compound  symmetry  case  functional  result
Cs2CuF4  I4/mmm, No. 139  same cell size and shape as Cs2AgF4  PBE  DOS spin polarization near E_F -99.88 %; largest local magnetic moment (spin contribution) 0.703 Bohr magnetons
Cd8SSe7  Pm  -  PBEsol  length of lattice vector a 6.993 angstrom; unit-cell edge length b 4.285 angstrom; c lattice constant 14.84 angstrom; calculated density 5.542 g/cm3; mean nearest-neighbor separation 2.609 angstrom; lattice angle β of the conventional cell 90.02 °
Ge2O6Sn  C2, No. 5  -  PET-OMat-S (machine-learned potential)  V/N 15.6 Å³ per atom
ordered Cd0.125Zn0.875S0.75Te0.25  P3m1, No. 156  -  HSE06@PBE  theoretical direct gap E_g,dir 0.967 eV
ordered Sr0.5Ca0.5TaO3  Imm2, No. 44  biaxial ε_∥ = -1.2%, (001) plane  PBEsol  V/N 12.5 Å³ per atom
LiInO2  I41/amd  +2% uniaxial strain along [001]  r²SCAN  E_strained − E_unstrained 0.805 meV/atom; tension-positive uniaxial stress 1.148 GPa
MoS2Se2Ta  P3m1, No. 156  -  PBE+D3(BJ)  V/N 19.3 Å³ per atom
baddeleyite-type HfO2  -  +3% [100] uniaxial strain  SevenNet-l3i5 (machine-learned potential)  E_strained − E_unstrained 7.526 meV/atom; tension-positive uniaxial stress 7.088 GPa